First-principles data

zinc-blende InAs in F-43m, Mo on In's site, charge +1, 2 unpaired electrons
functional: HSE06 hybrid DFT
diagonal element of the isotropic on-site force-constant matrix of Mo: 13.1 eV/Å²